Simulation summary

tetragonal AgAlSiO4 (space group No. 82) by r2SCAN -> highest phonon frequency 1069 cm-1, highest longitudinal phonon frequency at gamma 1069 cm-1, mean phonon frequency 453 cm-1, Debye temperature of the mean phonon frequency 868 K, widest phonon gap 238 cm-1, zero point energy 84.2 meV/atom
monoclinic HfSnS4 (space group No. 10) by r2SCAN+rVV10 -> highest phonon frequency 346 cm-1, highest longitudinal phonon frequency at gamma 342 cm-1, mean phonon frequency 204 cm-1, Debye temperature of the mean phonon frequency 391 K, widest phonon gap 0 cm-1, zero point energy 37.9 meV/atom
orthorhombic cobalt digermanide (space group No. 64) by r2SCAN -> highest phonon frequency 294 cm-1, mean phonon frequency 182 cm-1, Debye temperature of the mean phonon frequency 349 K, widest phonon gap 18 cm-1, zero point energy 33.8 meV/atom, isochoric specific heat at 298 K 0.342 J/(g K)
tetragonal YRu2Ge2 (space group No. 139) by r2SCAN -> highest phonon frequency 296 cm-1, mean phonon frequency 179 cm-1, Debye temperature of the mean phonon frequency 344 K, widest phonon gap 0 cm-1, zero point energy 33.4 meV/atom, isochoric specific heat at 298 K 0.266 J/(g K)
A15 Zr3Sn by r2SCAN -> highest phonon frequency 240 cm-1, mean phonon frequency 127 cm-1, Debye temperature of the mean phonon frequency 243 K, widest phonon gap 0 cm-1, zero point energy 23.6 meV/atom, isochoric specific heat at 298 K 0.246 J/(g K)
tetragonal Hg3BeS4 (space group No. 121) by r2SCAN -> highest phonon frequency 512 cm-1, highest longitudinal phonon frequency at gamma 512 cm-1, mean phonon frequency 202 cm-1, Debye temperature of the mean phonon frequency 387 K, widest phonon gap 150 cm-1, zero point energy 37.6 meV/atom
rhombohedral Y2CBr2 (space group No. 166) by r2SCAN+rVV10 -> highest phonon frequency 547 cm-1, highest longitudinal phonon frequency at gamma 547 cm-1, mean phonon frequency 196 cm-1, Debye temperature of the mean phonon frequency 376 K, widest phonon gap 11 cm-1, zero point energy 36.4 meV/atom
monoclinic BaAgAuGeS4 (space group No. 5) by r2SCAN+rVV10 -> highest phonon frequency 414 cm-1, highest longitudinal phonon frequency at gamma 414 cm-1, mean phonon frequency 176 cm-1, Debye temperature of the mean phonon frequency 337 K, widest phonon gap 25 cm-1, zero point energy 32.7 meV/atom
tetragonal CuAl2AsSe2 (space group No. 119) by r2SCAN -> highest phonon frequency 408 cm-1, highest longitudinal phonon frequency at gamma 408 cm-1, mean phonon frequency 204 cm-1, Debye temperature of the mean phonon frequency 391 K, widest phonon gap 102 cm-1, zero point energy 37.9 meV/atom
monoclinic CrSn(PO4)2 (space group No. 11) by r2SCAN+U -> highest phonon frequency 1272 cm-1, highest longitudinal phonon frequency at gamma 1269 cm-1, mean phonon frequency 486 cm-1, Debye temperature of the mean phonon frequency 932 K, widest phonon gap 180 cm-1, zero point energy 90.4 meV/atom
orthorhombic Ca2Cu3O5 (space group No. 65) by r2SCAN -> highest phonon frequency 678 cm-1, highest longitudinal phonon frequency at gamma 678 cm-1, mean phonon frequency 298 cm-1, Debye temperature of the mean phonon frequency 572 K, widest phonon gap 24 cm-1, zero point energy 55.4 meV/atom
Li14P2O3N6 (space group P-3) by r2SCAN -> highest phonon frequency 1063 cm-1, highest longitudinal phonon frequency at gamma 1063 cm-1, mean phonon frequency 478 cm-1, Debye temperature of the mean phonon frequency 918 K, widest phonon gap 146 cm-1, zero point energy 89.0 meV/atom